[HSEsol] LuYCl3 [C2/m]: E_f = -2.0 eV/atom
[r2SCAN+U] MnCsSiO4 [No. 166]: E_f = -2.4 eV/atom
[r2SCAN+U] Mn2GeO6 [No. 65]: E_f = -1.9 eV/atom
[r2SCAN+U] MoPaBa2O6 [No. 225]: E_f = -3.3 eV/atom
[r²SCAN] Ti2Al2O7 [No. 12]: E_f = -3.2 eV/atom
[r²SCAN] LuLiGe [No. 189]: E_f = -0.8 eV/atom
[r²SCAN] Pd2Mo [No. 71]: E_f = -0.1 eV/atom
[r2SCAN+rVV10] BiC6F3 [P1], no spin: E_f = -1.0 eV/atom
[r²SCAN] SnAuAc [No. 186]: E_f = -0.9 eV/atom
[GGA-PBE] MoMg4SiO9 [No. 115]: E_f = -2.5 eV/atom
[GGA-PBE] InF [No. 225]: E_f = -1.5 eV/atom
[r²SCAN] VBO4 [No. 148]: E_f = -2.5 eV/atom
[r²SCAN] Hg3Te2Br2 [No. 199]: E_f = -0.4 eV/atom
[r²SCAN] Ca2Tb3Si3 [Cmcm]: E_f = -0.7 eV/atom
[r²SCAN] HgLa2F8 [No. 71]: E_f = -3.6 eV/atom
[r²SCAN] RuRhO4 [No. 109]: E_f = -1.1 eV/atom